- Sn8Se3S5 (space group Cm, No. 8): DFT (LDA) (remark: doubtful: it includes the strain energy of another functional's geometry) excess enthalpy over a mechanical mixture of Pnma SnS and Pnma SnSe 8.506 meV/atom
- Sn8Se5S3 (space group Cm, No. 8): MACE-MPA-0 (machine-learned potential) (remark: doubtful: it includes the strain energy of another functional's geometry) excess enthalpy over a mechanical mixture of Pnma SnS and Pnma SnSe 3.126 meV/atom